## TaCo [Pm3̄m]
PBEsol+SOC results
remark: not the ground state
electronic density of states near the Fermi level (within about 0.2 eV): 1.039 states/eV per atom
largest on-site spin moment: 1.380 μ_B
largest orbital moment magnitude on any atom: 0.111 μ_B

## NiAg₄Al₅ [P3m1], -3% biaxial strain in the (0001) plane
v2-sregTM results
electronic density of states near the Fermi level (within about 0.2 eV): 0.363 states/eV per atom

## SrZrSb [I4/mmm], +3.6% biaxial strain in the (001) plane
TM results
electronic density of states near the Fermi level (within about 0.2 eV): 1.103 states/eV per atom
strain energy per atom: 21.77 meV per atom
average of the two in-plane principal stresses (tension taken as positive): 3.197 GPa

## Mo₄CrMn₃ [P4/mmm], +1% biaxial strain in the (001) plane
PBEsol results
electronic density of states near the Fermi level (within about 0.2 eV): 1.321 states/eV per atom
largest on-site spin moment: 0.000 μ_B
strain energy per atom: 3.152 meV per atom
average of the two in-plane principal stresses (tension taken as positive): 3.724 GPa

## TaMoN [P4/nmm], +2% uniaxial strain along [001]
LDA results
electronic density of states near the Fermi level (within about 0.2 eV): 0.263 states/eV per atom

## Ru₃Ge [P6₃/mmc]
LDA results
electronic density of states near the Fermi level (within about 0.2 eV): 1.501 states/eV per atom

## Mg₃La₃Pt₂Pd [P6̄2m]
PBEsol+SOC results
electronic density of states near the Fermi level (within about 0.2 eV): 0.748 states/eV per atom

## CoAl [P2₁3], on the lattice of PtAl
MS2 results
electronic density of states near the Fermi level (within about 0.2 eV): 0.716 states/eV per atom
spin polarisation near the Fermi level: -75.47 %
largest on-site spin moment: 1.281 μ_B

## Hf₂Pt₂Co₂ZnGa [P4̄m2], at 1.5 GPa
PBEsol results
electronic density of states near the Fermi level (within about 0.2 eV): 0.649 states/eV per atom
spin polarisation near the Fermi level: -20.69 %
largest on-site spin moment: 0.950 μ_B

## BaLaTi₂S₅ [P4/mmm]
vdW-DF3-opt2 results
electronic density of states near the Fermi level (within about 0.2 eV): 0.408 states/eV per atom

## V₂MoSi₂ [P4/mbm]
BEEF-vdW results
electronic density of states near the Fermi level (within about 0.2 eV): 0.890 states/eV per atom

## BaYPb [I4/mmm]
LAK results
electronic density of states near the Fermi level (within about 0.2 eV): 0.362 states/eV per atom

## Zr2MnIr2RhAl2 [P-4m2]
HSE03 results
electronic density of states near the Fermi level (within about 0.2 eV): 0.076 states/eV per atom

## LiCu₃ [Pm3̄m], on the lattice of AuCu3
OFR2 results
electronic density of states near the Fermi level (within about 0.2 eV): 0.337 states/eV per atom

## Sr₄Sn₃Si [Pmm2], +3% uniaxial strain along [001]
r2SCAN results
electronic density of states near the Fermi level (within about 0.2 eV): 0.370 states/eV per atom
strain energy per atom: 5.618 meV per atom
uniaxial normal stress (compression negative): 1.709 GPa

## MgVF₆ [Fm3̄m]
TASK results
electronic density of states near the Fermi level (within about 0.2 eV): 0.934 states/eV per atom
spin polarisation near the Fermi level: 100 %
largest on-site spin moment: 1.097 μ_B

## Sc2PtCu2 [I4/mmm], -2.4% uniaxial strain along [110]
HSE06 results
electronic density of states near the Fermi level (within about 0.2 eV): 0.341 states/eV per atom

## MgHf2B6 [P6/mmm], on the lattice of MgNb2B6
HSE03 results
electronic density of states near the Fermi level (within about 0.2 eV): 0.133 states/eV per atom

## CoRuP2 [P21/m], +1% uniaxial strain along [010]
vdW-DF2 results
electronic density of states near the Fermi level (within about 0.2 eV): 0.327 states/eV per atom

## NiAs-type VS [P6₃/mmc], at 10 GPa
vdW-DF3-opt1 results
electronic density of states near the Fermi level (within about 0.2 eV): 0.675 states/eV per atom
mean Fermi velocity ⟨vF⟩: 3.944 10⁵ m/s

## Bi2Te3-type In₂Te₃
r2SCAN+D3(BJ) results
electronic density of states near the Fermi level (within about 0.2 eV): 0.225 states/eV per atom

## Sc2Ti6N [Fm-3m], +3% uniaxial strain along [001], other dimensions held
r2SCAN results
electronic density of states near the Fermi level (within about 0.2 eV): 1.349 states/eV per atom
strain energy per atom: 5.197 meV per atom
uniaxial normal stress (compression negative): 3.011 GPa

## Rh₃Zn [Imm2], +0.75% biaxial strain in the (100) plane
v2-sregTM results
electronic density of states near the Fermi level (within about 0.2 eV): 0.733 states/eV per atom
mean Fermi velocity ⟨vF⟩: 4.039 10⁵ m/s

## Cs2IrF6 [Fm-3m], +1% biaxial strain in the (111) plane
vdW-DF-C09 results
electronic density of states near the Fermi level (within about 0.2 eV): 0.914 states/eV per atom
spin polarisation near the Fermi level: -97.72 %
largest on-site spin moment: 0.667 μ_B

## V7Si [I4/mmm]
LAK results
electronic density of states near the Fermi level (within about 0.2 eV): 1.199 states/eV per atom

## CoCu₃Ni₄ [P4/mmm]
PBEsol results
electronic density of states near the Fermi level (within about 0.2 eV): 1.006 states/eV per atom
spin polarisation near the Fermi level: -37.53 %
largest on-site spin moment: 1.752 μ_B

## Ca₅Au₄Pb [P4/mmm]
MS-B86bl results
remark: doubtful
electronic density of states near the Fermi level (within about 0.2 eV): 0.527 states/eV per atom

## MoAs2 [Cmc21], at 6 GPa
AM05 results
electronic density of states near the Fermi level (within about 0.2 eV): 0.191 states/eV per atom

## La₃AuN₃ [P4/mmm]
r2SCAN results
electronic density of states near the Fermi level (within about 0.2 eV): 0.254 states/eV per atom

## V₂TiZr₂N₅ [R3m], +1.5% uniaxial strain along [0001]
SG4 results
electronic density of states near the Fermi level (within about 0.2 eV): 0.493 states/eV per atom
strain energy per atom: 2.008 meV per atom
uniaxial normal stress (compression negative): 4.843 GPa

## Ni₅LiP [P4/mmm], +3% uniaxial strain along [110]
PBEsol results
electronic density of states near the Fermi level (within about 0.2 eV): 1.143 states/eV per atom
spin polarisation near the Fermi level: -19.90 %
largest on-site spin moment: 0.147 μ_B
strain energy per atom: 5.049 meV per atom
uniaxial normal stress (compression negative): 4.577 GPa

## Au₃NiIn₂ [P3m1]
optB88-vdW results
electronic density of states near the Fermi level (within about 0.2 eV): 0.401 states/eV per atom